Calculated properties

process e⁻ + BCl(NH<sub>2</sub>) → BCl⁻ + NH<sub>2</sub> (DEA, gas phase)
functional: ωB97M-V//ωB97X-D3(BJ)
remark: not checked against measurements
0 K thermochemical threshold energy: 4.11 eV

gaseous CrBr4
functional: ωB97M-V//PBE0-D3(BJ)
multiplicity (2S + 1) of the ground state: 3

W(110) without adsorbates, one impact of a neutral 15 eV Ar atom, impact along the surface normal, target point offset 0.1 Å from the highest W, initial lateral distances 0.10 Å to top W and 1.48 Å to subsurface W (2.1 Å deep), substrate temperature 0 K, depths referenced to the highest host atom, positive inward
functional: r2SCAN molecular dynamics
remark: one trajectory, not a mean
distance from the projectile to the nearest atom at 51 fs: 2.55 Å
distance from the projectile to the nearest atom at 61.7 fs: 3.44 Å
distance from the projectile to the nearest atom at 72.2 fs: 4.26 Å

Ti(HI)NI<sub>3</sub> adsorbed on the N/Ti-terminated TiN(100) surface
functional: r2SCAN+rVV10//rev-vdW-DF2
remark: the same calculation in rev-vdW-DF2 missed its lab check
E<sub>f</sub> (vs. Ti(s), HI(g), NH<sub>3</sub>(g), H<sub>2</sub>(g)): -7.66 eV

adsorbed W4 cluster on otherwise adsorbate-free wurtzite ZnO(10-10), lowest-energy 3D or upright configuration
functional: r2SCAN+rVV10
shortest intracluster W–W distance: 2.29 Å
nearest-neighbor distance to a surface O atom: 2.06 Å
net Bader charge of the cluster: 1.73 e
net Hirshfeld spin moment of the cluster: 0.0 Bohr magnetons
adhesion energy of the cluster to the support, without cluster relaxation energy (positive = attractive): 8.13 eV

tetragonal (P42/nmc) phase of ZrO<sub>2</sub> doped with Sb on 12.5% of cation sites, with 3.12% of the O sites vacant for charge compensation, cell and ions relaxed to zero stress, single Zr<sub>28</sub>Sb<sub>4</sub>O<sub>62</sub> SQS cell
functional: r2SCAN+rVV10
remark: the tetragonal cell is distorted, and is tetragonal only on average
mass per unit volume: 6.101 g/cm3
effective polar phonon wavenumber: 242 cm-1

β-Si3N4(0001) with 6.0 NH2 and 6.0 NH per nm², gain peak (mostly the symmetric N-H stretch of weakly hydrogen-bonded NH2 bonded to Si; the higher in wavenumber of 2 such) in the infrared difference spectrum (after less before, reacting groups only, field normal to the surface, 20 cm-1 line width) of the step N-H* + MoCl5 → N-MoCl4* + HCl, 1.5 nm² cell
functional: r2SCAN+rVV10
remark: not checked against measurements; the product may have lower forms
increase in infrared intensity per cell (equivalent single line of the same height): 22 km/mol

germanium (space group Fd-3m) substitutionally doped with thallium to 6.8×10²⁰ atoms/cm³ (1.56 atomic percent), regularly spaced neutral dopants, constrained to the pristine r2SCAN cell, no SO coupling, CBM assigned to the L point
functional: HSE06 on r2SCAN geometries
remark: not checked against measurements
doping-induced shift of the lowest sublevel of the split valence band edge: -0.888 eV
spectral weight of the lowest VBM-derived level: 8 %
change in energy with doping of the next-to-lowest level arising from valence band edge splitting: 0.179 eV
spectral weight (SW) of the second lowest of the levels split from the top of the valence band: 91 %

Ir(111) with 1.0 F per nm² on its terrace, etch step *Ir + *F → IrF(g) (the Ir is an adatom, and takes F from the terrace), 1.02 nm² cell
functional: transition-state theory on r2SCAN+rVV10
remark: not checked against measurements; another form of the site takes a further ligand with no barrier; the products lie above the transition state; the saddle may be that of another motion
base-10 logarithm of the rate constant over the barrier, in s⁻¹, at 25 °C: 8.0
base-10 logarithm of the rate constant over the barrier, in s⁻¹, at 250 °C: 10.0
base-10 logarithm of the rate constant over the barrier, in s⁻¹, at 600 °C: 11.0

phosphosilicate glass with one P to eight Si (modelled as Si32P4O74), one HF molecule
functional: r2SCAN on r2SCAN+rVV10 geometries
remark: not checked against measurements; the glass is a bond-switching model; in some cells a lower path may be missing
energy barrier for permeation from the gas phase to the highest saddle point on the most favourable path through the glass, median across 5 simulation cells: 0.07 eV
overall diffusion barrier along the optimal minimum-energy path (MEP) through the glass, referenced to the lowest-energy site (5-cell median): 0.71 eV

VSi<sub>2</sub> (P6<sub>2</sub>22, hexagonal), randomly distributed substitutional Si on V sites, 10% of V sites, equivalent to 3.2 per 100 total lattice sites
functional: GGA-PBEsol
root-mean-square displacement of atoms from their ideal lattice positions: 0.10 Å
largest principal strain against the perfect crystal at equal volume (in any cell, uncertain by up to 2 points): 0.6 %

amorphous InGaO_x (In/Ga = 3/1), O atom (bonded to 2 In and 1 Ga; to 2 In and 2 Ga without the defect; 2.48 Å from the defect) at an O vacancy holding one H (charge -1; as H on metal; the missing O was bonded to 2 In and 1 Ga; nearest metals In at 2.0 Å, In at 2.0 Å, In at 3.4 Å, In at 3.4 Å and In at 3.5 Å)
functional: LAK on r2SCAN geometries
remark: such values missed their lab check; a learned potential made the glass; metals trap two of the electrons, and in HSE06 such forms are almost never as stable as charge +1
electric quadrupole coupling constant C_Q of the O-17 nucleus: 4.14 MHz

Si(nPr)Cl3 adsorbed on Ru(0001), with a quarter layer of O in hcp hollows (2×2), coverage 0.99 per nm², intact
functional: r2SCAN+rVV10
remark: at best metastable, as a reacted form is lower in r2SCAN+rVV10
substrate deformation energy E<sub>def</sub>,sub: 0.03 eV
adsorbate strain energy (distortion/interaction analysis): 0.18 eV
adsorbate-slab interaction energy, excluding deformation energies: -1.36 eV
adsorption energy contribution from nonlocal vdW correlation: -0.72 eV

C dangling bond (three Si back bonds) near the interface of SiO<sub>2</sub> with the polar faces of 4H-SiC, 0.8 Å into the 4H-SiC from interface 2, the C face, (000-1), of 4H-SiC against SiO2, total charge 0, reaction: C-H + H2O → C-OH + H2
functional: HSE
remark: one path at one site in one model; an end point may not be fully relaxed; not checked against measurements
ΔE<sub>TS</sub> relative to a lone neutral passivated DB and H<sub>2</sub>O gas: 6.34 eV
E<sub>final</sub> − [E(isolated neutral passivated site) + E(H<sub>2</sub>O, gas)]: 2.48 eV

SiMe3Cl adsorbed on bare monoclinic HfO2(001), not dissociated, surface concentration 0.95E14 cm-2
functional: r2SCAN+rVV10
remark: the surface is metastable, as it has a lower form; at best metastable, as a reacted form is lower in r2SCAN+rVV10; a bond of the surface opens
sum of the net atomic Bader charges over the adsorbate: 0.06 e
vacuum level shift ΔE<sub>vac</sub> due to adsorption: -1.26 eV

amorphous indium gallium zinc oxide with an atomic ratio of In:Ga:Zn = 1:3:6, O atom (neighbours Ga at 1.78 Å (which has 3 O), Ga at 1.79 Å (4 O), Zn at 2.25 Å (5 O); 2.64 Å from the defect) at an O vacancy (charge +1; the missing O was bonded to 1 Ga and 3 Zn; nearest metals Ga at 1.8 Å, Zn at 1.9 Å, Zn at 2.1 Å, Zn at 2.6 Å and Zn at 3.3 Å)
functional: r²SCAN
remark: a learned potential made the glass; this form is never the stable one in HSE06
l = 0 component of the spin population in the atom's PAW augmentation sphere: 0.005 electrons
p-orbital spin population in the atom's PAW sphere: 0.058 electrons